First-principles data

- EuBi2 (Cmcm): r2SCAN+rVV10 logarithmic derivative of the magnetic moment with respect to volume 0.02, bulk modulus B 42.6 GPa